Calculated properties

| formula | theory | remark | common logarithm of the desorption rate coefficient k_des in s⁻¹ at 200 °C | common logarithm of the desorption rate coefficient k_des in s⁻¹ at 300 °C | common logarithm of the desorption rate coefficient k_des in s⁻¹ at 400 °C |
|---|---|---|---|---|---|
| CH3CH2CH3 adsorbed on the Rh(100) surface | detailed balance with unit sticking on optB88-vdW//rev-vdW-DF2 | the same calculation in rev-vdW-DF2 missed its lab check on binding energies | 9.9 | 10.7 | 11.3 |
| surface-bound CO2 on aluminum-terminated NiAl(100) | detailed balance with unit sticking on r2SCAN+rVV10//rev-vdW-DF2 | the same calculation in rev-vdW-DF2 missed its lab check on binding energies | -8.8 | -4.4 | -1.3 |
| AlH2Cp adsorbed on Al-terminated D023-ZrAl3(110) | detailed balance with unit sticking on optB88-vdW//rev-vdW-DF2 | the same calculation in rev-vdW-DF2 missed its lab check on binding energies | -7.0 | -2.6 | 0.4 |
| Al(CH3)2Cl adsorbed on Al/Cu-terminated η2-CuAl(001) (axes b < c < a) | detailed balance with unit sticking on r2SCAN+rVV10//rev-vdW-DF2 | the same calculation in rev-vdW-DF2 missed its lab check on binding energies | -0.8 | 2.5 | 4.7 |
| SiF4 adsorbate on a Si/Ti-terminated (131) slab of C54-type TiSi2 (bulk axes a < b < c) | detailed balance with unit sticking on optB88-vdW//rev-vdW-DF2 | the same calculation in rev-vdW-DF2 missed its lab check on binding energies | 9.5 | 10.4 | 11.0 |